Simulation summary

transition-state theory on rev-vdW-DF2//r²SCAN+rVV10 (no better than guessing on published processes) run on Pt(111) (clean) vs. a-SiO2 (4.1 OH nm⁻²), initial uptake of MoOF4 with no inhibitor, precursor at 10 Pa (remark: this method missed its lab check on sticking probabilities; first steps on ideal surfaces, not a film's selectivity; one patch of a glass that a learned potential made; the limits are for a further step that takes 1 s or no time; the slab has a lower form; this approach missed its lab check on selectivity) finished: lower bound on log10(r_uptake on Pt(111) / r_uptake on SiO2) at 250 °C = -19.3, lower bound on log10(r_uptake on Pt(111) / r_uptake on SiO2) at 400 °C = -17.5, lower bound on log10(r_uptake on Pt(111) / r_uptake on SiO2) at 550 °C = -16.3, upper end of the range of log10(rate on Pt(111) / rate on SiO2) for uptake at 250 °C = -9.3, upper end of the range of log10(rate on Pt(111) / rate on SiO2) for uptake at 400 °C = -7.0, upper end of the range of log10(rate on Pt(111) / rate on SiO2) for uptake at 550 °C = -5.5